Calculated properties

Task: estimate the r²SCAN result for a (221)-oriented surface of Mo₂IrB₂ (molybdenum iridium boride) [Pnnm].
Answer: E_vac − E_F 4.94 eV

Q: What does r²SCAN give for a (101̄)-oriented surface of Ti₁₁O₁₄ (titanium oxide) [C2/m]?
A: The E_vac − E_F is 2.39 eV.